Calculated properties

| Formula | Space group | Case | Theory | Room-temperature width of the acceptor's emission band [eV] |
|---|---|---|---|---|
| forsterite (Mg2SiO4) | - | N on the O site | the study of a defect (r²SCAN, along one configuration coordinate) | 0.783 |
| Cu3 Se1 Te3 V1 | R3m, rhombohedral | Ni on the Cu site | the study of a defect (r²SCAN, along one configuration coordinate) | 0.13 |